Computed values

reaction Ru(C2H5)Cp(CO)2* → Ru(C2H5)Cp(CO)* + CO* on Ru(0001) precovered with 5.0 O per nm², surface cell area 1.59 nm² by rev-vdW-DF2 → breaking Ru-C bond distance at the TS 2.54 Å, imaginary frequency of the transition state (magnitude, rigid slab) 112 1/cm, net adsorbate charge at the transition state from Bader analysis -0.43 e, ZPE correction to the forward barrier -0.01 eV